thallium fluoride TlF (P4/nmm, #129), at p = 1.5 GPa | vdW-DF3-opt2 (remark: without LO-TO splitting) | highest optical phonon frequency at Γ: 212 cm⁻¹
intermetallic LuSc4 (I4/mmm, #139) | r²SCAN | polycrystalline shear wave velocity: 2.003 km/s | θD from elastic constants: 226.2 K